| crystal | symmetry | case | functional | result |
|---|---|---|---|---|
| Mo2WC3 | No. 187 | vanadium replacing molybdenum, 1 of 8 replaced | PBEsol | DOS within ~0.4 eV of EF 0.261 states/eV per atom |
| Fe4Co6AlGa | I4/mmm | - | r²SCAN | DOS within ~0.4 eV of EF 0.290 states/eV per atom; spin polarisation in the vicinity of the Fermi level 5.10 %; maximum site-projected spin moment 3.007 μB |